Simulation summary

crystal & space group & system & functional & remark & result \\
\hline
HfNbV$_{3}$Mo & R3m & - & r²SCAN & - & net spin moment 0.00 μB/atom \\
ThZnSiO & P4/nmm & - & HSE & - & crystallographic density D$_{x}$ 8.32 g/cm³ \\
Mg$_{4}$VO$_{5}$ & I4/m & temperature: 300 & Boltzmann equation in r2SCAN+U & without scattering by spins & mean phonon thermal conductivity κ$_{ph}$ at 300 K calculated using r2SCAN with a Hubbard U correction 33.3 W m-1 K-1; lowest directional κ$_{L}$ at 300 K (r2SCAN+U, phonon BTE) 32.97 W m-1 K-1; ratio of κ$_{ph}$ along the most conductive direction to that along the least conductive (300 K, Boltzmann equation, r²SCAN+U) 1.03 \\
Zr$_{4}$Mo & C2/m & - & r²SCAN & - & E$_{f}$ 0.06 eV per atom \\
titanium dioxide & Pbcn & - & r2SCAN with independent particles and HSE06's gap, where absorption reaches 1 per μm & - & photon energy at which the absorption coefficient reaches 1 μm⁻¹ 4.05 eV \\
AgZn$_{2}$AlSe$_{4}$ & I$\bar{4}$ & (103) face & r2SCAN+rVV10 & - & surface formation energy 0.60 J/m^2 \\
RbBaYWO$_{6}$ & P4$_{2}$/mmc & - & strained cells' levels (r2SCAN, without spin-orbit coupling) & - & deformation potential Ξ of the conduction band 0.5 eV \\
V$_{3}$Co$_{20}$B$_{6}$ & Fm$\bar{3}$m & - & r²SCAN & - & maximum on-site magnetic moment 1.48 μB; saturation magnetisation μ_0M_s 0.90 T; unsigned degree of spin polarisation at E$_{F}$ 50 % \\
LiZn2Ga5P8H4 & I-4m2 & - & r2SCANh & - & E$_{f}$ -0.38 eV per atom \\
Nb2Mo3Ge3 & I4/m & - & r²SCAN & - & rigidity modulus 106 GPa; Young's modulus E 272 GPa \\
Bi4Ti3O12 & Pc & - & HSE & - & HSE06 lattice thermal conductivity along the most conductive direction at 300 K 1.43 W m-1 K-1 \\
MnCoSi$_{4}$ & Cmce & - & r2SCAN with the gap of HSE06, with independent particles & - & 365 nm k value of the film 2.37; optical constant n of the film at a wavelength of 365 nm 3.90 \\
MnAg$_{7}$ & Fm$\bar{3}$m & - & r²SCAN & - & E$_{f}$ 0.04 eV per atom \\
Ca2MgMoO6 & P21/c & - & r2SCAN+U with the gap of HSE06, with independent particles & - & 248 nm k value of the film 1.62; optical constant n of the film at a wavelength of 248 nm 2.26 \\
Ba$_{2}$InUS$_{6}$ & P2$_{1}$/c & - & HSE06, on the structure from r2SCAN & - & high-frequency dielectric constant 6.31 \\
aragonite-type praseodymium borate & - & temperature: 1600 & PET-OMat corrected by r2SCAN, by classical dynamics at 300 K & - & linear thermal expansion coefficient at 300 K from molecular dynamics with a DFT-corrected potential 13.7 ppm/°C \\
CsInAs$_{4}$ & C2 & temperature: 600, bands: hse06, carriers: electrons, doping: 19 & AMSET without the carriers' screening of phonons (r2SCAN's bands fitted to HSE06's, with spin-orbit coupling) & - & S (AMSET, n$_{e}$ = 10¹⁹ cm⁻³, T = 600 K) -350 μV K⁻¹; (S²σ)_max (n-type, T = 600 K, AMSET) 14.1 μW/(cm K²); (S²σ)_max along the best-performing axis (n-type, T = 600 K, AMSET) 16.3 μW/(cm K²); thermoelectric power factor (PF) anisotropy ratio, best/worst axis, with electron doping optimised for the best axis (AMSET, T = 600 K) 1.5; zT_max (n-type, 600 K, assumed κ$_{lat}$) 0.48 \\
ordered MgSe$_{0.5}$S$_{0.5}$ & R3m & - & r²SCAN & - & incompressibility 54 GPa \\
FeSeS & Pbca & - & r2SCAN+rVV10 & - & incompressibility 142 GPa \\
Rb$_{3}$Ca$_{2}$VMo$_{2}$O$_{12}$ & Cc & - & r²SCAN & - & crystallographic density D$_{x}$ 3.72 g/cm³; E$_{hull}$ (compound itself excluded from the hull) 10 meV per atom; cohesive energy 5.43 eV per atom \\
Yb$_{2}$Al$_{2}$O$_{5}$ & Pnma & - & r²SCAN & - & incompressibility 155 GPa \\
B2 NiAl & Pm-3m & - & r²SCAN & - & v$_{F}$ (rms) 7.83 10⁵ m/s; a-axis plasma frequency 7.34 eV; ħω_p,b 7.34 eV; c-axis plasma frequency 7.34 eV \\
ScHS & I41md & - & r²SCAN & - & E$_{f}$ -1.55 eV per atom \\
BaPb$_{3}$Dy$_{2}$Ta$_{2}$O$_{12}$ & P2$_{1}$ & - & r²SCAN & - & V/N 14.8 Å³/atom \\